Calculated properties

Task: estimate the DFT-r2SCAN result for IrRh2Co9 (P-62m, no. 189) (remark: doubtful: the average over energy may be far from the value at the Fermi level itself, and can even change the other way).
Answer: density of states within about 0.4 eV of the Fermi level 0.876 states/eV per atom